With r2SCAN, we obtain for TaN in P-6m2, no. 187 (WC-type, (11-22)[-1-123] shear, other stress components relaxed) a length of the most stretched Ta–N bond at 0% shear strain of 2.226 angstrom, a length of the most stretched Ta–N bond at 1.4% shear strain of 2.232 angstrom, a length of the most stretched Ta–N bond at 3.5% shear strain of 2.243 angstrom, a length of the most stretched Ta–N bond at 7% shear strain of 2.261 angstrom, a length of the most stretched Ta–N bond at 10.5% shear strain of 2.282 angstrom and a length of the most stretched Ta–N bond at 14% shear strain of 2.305 angstrom.